Simulation summary

formula	symmetry	system	method	remark	result	lab value
SnPtS$_{2}$Se$_{2}$	C2/m, no. 12	-	PET-MAD-S 1.6+D3(BJ) (machine-learned potential)	without LO-TO splitting	highest Γ-point phonon frequency 322 cm-1	-
Y4Se3O4	Amm2	-	OFR2	-	direction-averaged hole mass m$_{h}$ (harmonic mean) 0.205 mₑ	-
L12 Ni3Co	Pm-3m	+2.4% biaxial strain in the (001) plane	HSE06	doubtful: the cells may be in different spin or electronic states, so their differences needn't come from the stated change	wavenumber of the lowest-lying optical phonon at the Brillouin zone centre (negative if imaginary) 197.0 cm-1	-
Ba2Ni	R-3m	-	SevenNet-0 (machine-learned potential)	-	atomic volume 44.9 A^3/atom	-
Pt$_{2}$AgZn	Pmmm, no. 47	-	HSE06	-	wavenumber of the lowest-lying optical phonon at the Brillouin zone centre (negative if imaginary) 75.38 cm-1	-
Ga$_{3}$Al$_{2}$N$_{4}$As	Cm, no. 8	-	PBEsol	-	DOS near E$_{F}$ (about ±0.2 eV) 0.049 states/eV per atom	-
BaPtZnIn	R3m, no. 160	+1.5% strain along the [0001] axis, no transverse cell relaxation	PET-OMAD-S (machine-learned potential)	-	wavenumber of the lowest-lying optical phonon at the Brillouin zone centre (negative if imaginary) 54.28 cm-1	-
LiMgZn$_{3}$Al	R3m, no. 160	-	HSE06	-	calculated energy gap 0.00 eV	-
ordered Mg$_{0.2}$Zn$_{0.8}$O	I$\bar{4}$m2, no. 119	-	PBEsol	-	formation energy from the elements -1.70 eV per atom	-
Ba$_{2}$SrAl$_{2}$As$_{4}$	C2/m, no. 12	at the lattice parameters of Ba$_{2}$CaAl$_{2}$As$_{4}$	HLE17	-	calculated smallest direct gap 0.777 eV	-
Si	Ia-3	at 2 GPa	PBEsol	-	Hill-averaged shear modulus G$_{H}$ 62.54 GPa; E$_{VRH}$ 155.2 GPa; elastic stiffness c11 186.7 GPa; elastic stiffness c12 56.56 GPa; elastic stiffness c44 60.91 GPa; Poisson's ratio (Voigt–Reuss–Hill average) 0.241	Si (Fd-3m) at ambient pressure: Young's modulus = 163 GPa, Poisson's ratio = 0.22 (polycrystal, polysilicon); Si (phase not stated) at ambient pressure: shear modulus = 66.5 GPa (isotropic average)
CaZr$_{2}$TeO$_{8}$	Cmmm, no. 65	+3% biaxial strain parallel to (001)	HSEsol	-	wavenumber of the lowest-lying optical phonon at the Brillouin zone centre (negative if imaginary) 104.4 cm-1	-
TaMo$_{2}$CrO$_{6}$	R3, no. 146	-	vdW-DF-cx	doubtful: it includes the strain energy of another functional's geometry	formation energy from the elements -1.96 eV per atom	-
HfTaGa	Fmmm, no. 69	-	r2SCAN	-	dimensionless electron–phonon coupling λ$_{el}$-ph 0.237; electronic mean free path at T = 300 K 10.56 nm	-
Cd4SSeTe2	R3m	+1% biaxial strain in the (0001) plane, other dimensions held	PBEsol	without LO-TO splitting	highest Γ-point phonon frequency 259 cm-1	-
Heusler MnCo$_{2}$Si	Fm$\bar{3}$m, no. 225	(001) plane strained biaxially by +1%, remaining dimensions unchanged	r2SCAN	-	wavenumber of the lowest-lying optical phonon at the Brillouin zone centre (negative if imaginary) 262.1 cm-1	-
TiWGe	P4/nmm, no. 129	-	r2SCAN+SOC	-	atomic volume 15.3 A^3/atom	-
Cu$_{8}$Co	I4/mmm, no. 139	-	r2SCAN	-	atomic volume 11.5 A^3/atom	-
HfNb2C	Cmmm	-	PBEsol+SOC	-	calculated energy gap 0.00 eV	-
Cu$_{4}$Si	I4/m, no. 87	+2.25% axial strain in the [001] direction	PBEsol	-	atomic volume 11.5 A^3/atom	-
ordered Ga$_{0.8}$Al$_{0.2}$P$_{0.8}$As$_{0.2}$	Imm2, no. 44	-1.6% biaxial strain parallel to (010)	BEEF-vdW	-	atomic volume 21.0 A^3/atom	-
PbAs$_{2}$S$_{4}$	R$\bar{3}$m, no. 166	-	sX-LDA	-	calculated energy gap 1.06 eV	-
ZnCd2Al2S6	P1	-	r2SCAN	-	crystallographic density D$_{x}$ 3.494 g/cm³; average distance from each atom to its closest neighbor 2.298 Å; lattice parameter along the a axis 6.844 Å; unit-cell edge length b 6.866 Å; c 7.361 Å; average S-site bond length (first coordination sphere) 2.390 Å	-
ordered In$_{0.75}$Al$_{0.25}$As$_{0.5}$Sb$_{0.5}$	P3m1, no. 156	-	r2SCAN	-	wavenumber of the lowest-lying optical phonon at the Brillouin zone centre (negative if imaginary) 28.75 cm-1; average lattice thermal conductivity at 300 K 9.122 W/mK; κ$_{L}$ (⊥ c, 300 K) 10.30 W/mK; Tr(κ$_{L}$)/3 at 300 K with zero isotopic mass variance 9.147 W/mK	-
NiAuIn	Imma, no. 74	+2% axial strain in the [010] direction	HSE06	-	calculated energy gap 0.00 eV	-
TiIr$_{3}$O$_{8}$	R$\bar{3}$, no. 148	-	PBEsol	-	bulk elastic modulus 307 GPa	-
In$_{3}$P$_{2}$As	P$\bar{3}$m1, no. 164	-	r2SCAN	-	lattice parameter along the a axis 3.920 Å; c 9.681 Å; crystallographic density D$_{x}$ 6.204 g/cm³; average distance from each atom to its closest neighbor 2.758 Å; shortest center-to-vertex distance in the P coordination polyhedron 2.735 Å; maximum first-shell P–neighbour separation r$_{max}$ 2.765 Å	-
Ba4CoCuO6	C2/m	-	HSE06	-	magnetic moment 0.17 μ_B/atom	-
PbTi$_{2}$SnO$_{6}$	Amm2, no. 38	+2.4% biaxial strain parallel to (001)	r2SCAN	-	E(ε) − E(0) 7.579 meV atom⁻¹; average in-plane stress (σ$_{xx}$ + σ$_{yy}$)/2 (tensile > 0) 3.691 GPa	-
Sr3Hg2Mg2P4	P-3m1	-	PET-OMAD-S (machine-learned potential)	-	elastic stiffness c44 37.60 GPa; Poisson's ratio (Voigt–Reuss–Hill average) 0.258; longitudinal sound velocity v$_{l}$ (polycrystalline) 4.166 km s⁻¹; v$_{t}$ (polycrystal) 2.378 km s⁻¹; Θ$_{D}$ (elastic) 272.8 K	-
NiCu5	C2/m	-	LDA	-	DOS near E$_{F}$ (about ±0.4 eV) 0.452 states/eV per atom	-
CsRb$_{2}$NbSe$_{3}$Te	Cm, no. 8	+2% axial strain in the [010] direction	PBEsol	without LO-TO splitting	highest Γ-point phonon frequency 317 cm-1	-